{"compound": "atomic Cl adlayer on Si-terminated TaSi2(10-12)", "system": "slab cell with a surface area of 1.53 nm²", "method": "rev-vdW-DF2", "remark": "not checked against measurements; the surface itself rearranges; at best metastable in rev-vdW-DF2; may be far too high, as forms that rebuild the surface were set aside", "mean formation energy per adsorbate (12.4 per nm², against Cl2(g)) [eV]": -1.59}
{"compound": "CH3O adlayer on the Si-terminated IrSi(011) surface (axes b < a < c)", "system": "slab cell with a surface area of 1.57 nm²", "method": "RPBE//rev-vdW-DF2", "remark": "not checked against measurements; the surface itself rearranges", "mean formation energy per adsorbate (6.4 per nm², against CH4(g), H2O(g) and H2(g)) [eV]": 0.75, "mean formation energy per adsorbate (7.6 per nm², against CH4(g), H2O(g) and H2(g)) [eV]": 1.03, "mean formation energy per adsorbate (8.9 per nm², against CH4(g), H2O(g) and H2(g)) [eV]": 1.23, "mean formation energy per adsorbate (10.2 per nm², against CH4(g), H2O(g) and H2(g)) [eV]": 1.44}
{"compound": "NH2 on Ru(10-11)", "system": "slab cell with a surface area of 0.93 nm²", "method": "RPBE//rev-vdW-DF2", "mean formation energy per adsorbate (1.1 per nm², against NH3(g) and H2(g)) [eV]": -0.47, "mean formation energy per adsorbate (4.3 per nm², against NH3(g) and H2(g)) [eV]": -0.42, "mean formation energy per adsorbate (7.6 per nm², against NH3(g) and H2(g)) [eV]": -0.24, "mean formation energy per adsorbate (9.7 per nm², against NH3(g) and H2(g)) [eV]": -0.14, "mean formation energy per adsorbate (10.8 per nm², against NH3(g) and H2(g)) [eV]": 0.02, "mean formation energy per adsorbate (11.9 per nm², against NH3(g) and H2(g)) [eV]": 0.20}
{"compound": "CN overlayer on CsCl-structured RuSi(110) with both Ru and Si exposed", "system": "slab cell with a surface area of 0.97 nm²", "method": "optB88-vdW//rev-vdW-DF2", "remark": "not checked against measurements; the surface itself rearranges; lies above a mixture of thinner and denser layers in rev-vdW-DF2", "mean formation energy per adsorbate (7.2 per nm², against CH4(g), NH3(g) and H2(g)) [eV]": 2.70, "mean formation energy per adsorbate (9.3 per nm², against CH4(g), NH3(g) and H2(g)) [eV]": 2.89, "mean formation energy per adsorbate (10.3 per nm², against CH4(g), NH3(g) and H2(g)) [eV]": 3.02}
{"compound": "layer of NH2 adsorbed on the (001) face of beta-Mo2N terminated by both molybdenum and nitrogen", "system": "slab cell with a surface area of 1.08 nm²", "method": "rev-vdW-DF2", "remark": "not checked against measurements", "mean formation energy per adsorbate (10.2 per nm², against NH3(g) and H2(g)) [eV]": -0.82, "mean formation energy per adsorbate (11.1 per nm², against NH3(g) and H2(g)) [eV]": -0.74, "mean formation energy per adsorbate (12.0 per nm², against NH3(g) and H2(g)) [eV]": -0.62}
{"compound": "adlayer of MoCp on Si-terminated Mo3Si(110)", "system": "slab cell with a surface area of 2.03 nm²", "method": "optB88-vdW//rev-vdW-DF2", "remark": "not checked against measurements; a forced packing, past saturation", "mean formation energy per adsorbate (4.4 per nm², against Mo(s), CH4(g) and H2(g)) [eV]": 5.25, "mean formation energy per adsorbate (5.9 per nm², against Mo(s), CH4(g) and H2(g)) [eV]": 5.90}
{"compound": "an adlayer of (CH3)3CN on N-terminated ε-TaN(10-11)", "system": "1.96 nm² cell", "method": "optB88-vdW//rev-vdW-DF2", "remark": "not checked against measurements; a forced packing, past saturation", "mean formation energy per adsorbate (4.1 per nm², against CH4(g), NH3(g) and H2(g)) [eV]": 1.34}
{"compound": "SiF on Rh(211)", "system": "slab cell with a surface area of 1.07 nm²", "method": "RPBE//rev-vdW-DF2", "remark": "the surface itself rearranges", "mean formation energy per adsorbate (12.2 per nm², against HF(g), SiH4(g) and H2(g)) [eV]": -2.25}
{"compound": "layer of adsorbed (CH3)3CN on aluminum-terminated Al3Ta (110)", "system": "slab cell with a surface area of 1.86 nm²", "method": "RPBE//rev-vdW-DF2", "remark": "not checked against measurements; the surface itself rearranges; at best metastable in rev-vdW-DF2; may be far too high, as forms that rebuild the surface were set aside", "mean formation energy per adsorbate (5.4 per nm², against CH4(g), NH3(g) and H2(g)) [eV]": 6.35}
{"compound": "adlayer of NiCp on Al/Ni-terminated NiAl(110)", "system": "slab cell with a surface area of 0.94 nm²", "method": "RPBE//rev-vdW-DF2", "remark": "not checked against measurements", "mean formation energy per adsorbate (1.1 per nm², against Ni(s), CH4(g) and H2(g)) [eV]": 6.16, "mean formation energy per adsorbate (2.1 per nm², against Ni(s), CH4(g) and H2(g)) [eV]": 6.30, "mean formation energy per adsorbate (3.2 per nm², against Ni(s), CH4(g) and H2(g)) [eV]": 6.62, "mean formation energy per adsorbate (4.3 per nm², against Ni(s), CH4(g) and H2(g)) [eV]": 7.16}
{"compound": "an adlayer of SiF on Si-terminated PtSi(011) (axes b < a < c)", "system": "1.58 nm² cell", "method": "RPBE//rev-vdW-DF2", "remark": "not checked against measurements; lies above a mixture of thinner and denser layers in rev-vdW-DF2", "mean formation energy per adsorbate (5.1 per nm², against HF(g), SiH4(g) and H2(g)) [eV]": -1.05}
{"compound": "CH3O on Ir(211)", "system": "slab cell with a surface area of 1.09 nm²", "method": "RPBE//rev-vdW-DF2", "mean formation energy per adsorbate (0.9 per nm², against CH4(g), H2O(g) and H2(g)) [eV]": 0.98, "mean formation energy per adsorbate (1.8 per nm², against CH4(g), H2O(g) and H2(g)) [eV]": 1.01, "mean formation energy per adsorbate (3.7 per nm², against CH4(g), H2O(g) and H2(g)) [eV]": 1.19, "mean formation energy per adsorbate (5.5 per nm², against CH4(g), H2O(g) and H2(g)) [eV]": 1.48, "mean formation energy per adsorbate (7.3 per nm², against CH4(g), H2O(g) and H2(g)) [eV]": 1.69, "mean formation energy per adsorbate (8.2 per nm², against CH4(g), H2O(g) and H2(g)) [eV]": 1.77}
{"compound": "an adlayer of OH on Si-terminated Mo5Si3(110)", "system": "1.01 nm² cell", "method": "optB88-vdW//rev-vdW-DF2", "remark": "not checked against measurements; the surface itself rearranges", "mean formation energy per adsorbate (19.9 per nm², against H2O(g) and H2(g)) [eV]": -0.55}
{"compound": "atomic carbon adsorbed as a layer on Hf/N-terminated HfN(100)", "system": "slab cell with a surface area of 1.03 nm²", "method": "optB88-vdW//rev-vdW-DF2", "remark": "not checked against measurements; the program warned about an electronic state", "mean formation energy per adsorbate (1.0 per nm², against CH4(g) and H2(g)) [eV]": 2.59, "mean formation energy per adsorbate (3.9 per nm², against CH4(g) and H2(g)) [eV]": 2.41, "mean formation energy per adsorbate (5.8 per nm², against CH4(g) and H2(g)) [eV]": 2.65}
{"compound": "adlayer of acac on Sc/Si-terminated ScSi(010) (axes c < a < b)", "system": "1.16 nm² cell, acac: acetylacetonate", "method": "RPBE//rev-vdW-DF2", "remark": "not checked against measurements; lies above a mixture of thinner and denser layers in rev-vdW-DF2", "mean formation energy per adsorbate (1.7 per nm², against CH4(g), H2O(g) and H2(g)) [eV]": 3.91}
{"compound": "adsorbed CHC on the Co/Si-terminated (100) surface of CoSi", "system": "slab cell with a surface area of 1.17 nm²", "method": "r²SCAN+rVV10//rev-vdW-DF2", "remark": "not checked against measurements; the surface itself rearranges; the slab's lower magnetic state isn't used", "mean formation energy per adsorbate (6.0 per nm², against CH4(g) and H2(g)) [eV]": 3.56, "mean formation energy per adsorbate (6.8 per nm², against CH4(g) and H2(g)) [eV]": 3.62, "mean formation energy per adsorbate (7.7 per nm², against CH4(g) and H2(g)) [eV]": 3.74, "mean formation energy per adsorbate (9.4 per nm², against CH4(g) and H2(g)) [eV]": 3.99, "mean formation energy per adsorbate (10.2 per nm², against CH4(g) and H2(g)) [eV]": 4.04}